[HSE06 (relaxed in HSE06)] chlorine incorporated in place of oxygen in an amorphous In-Zn-O network (In-to-Zn ratio of 2 to 1) (remark: a learned potential made the glass; not checked against measurements; some sites trap no further electrons; some of its traps are shallow in r2SCAN, and may ionise in a larger cell): σ of ε(+1/-1) over sites = 0.38 eV
[hybrid DFT (HSE06)] O vacancy occupied by a single H atom in amorphous In-Ga-Mg-O (In:Ga:Mg = 1:1:1) (remark: a learned potential made the glass; not checked against measurements; the RPA puts such levels lower in energy; some of its traps are shallow in r2SCAN, and may ionise in a larger cell): σ of ε(+1/-1) over sites = 0.29 eV, site-to-site variation (standard deviation) of the +1/-1 level, after any energetically favourable hop at each charge = 0.27 eV